ScAuSn in P63mc was studied in r2SCAN, where its states at the Fermi level per eV per atom of its element (Sc 3d) equals 0.32, its states at the Fermi level per eV per atom of its element (Au 5d) equals 0.034, its states at the Fermi level per eV per atom of its element (Sn 5s) equals 0.003 and its states at the Fermi level per eV per atom of its element (Sn 5p) equals 0.062.
SrFeOSe in Cmc21, #36 was studied in r2SCAN, where its largest spin moment within a sphere equals 3.04 μB, its mean spin splitting in the top 1 eV of filled states equals 0.005 eV, its mean spin splitting in the bottom 1 eV of empty states equals 0.019 eV and its best other order less best altermagnet equals 1.4 meV per magnetic atom.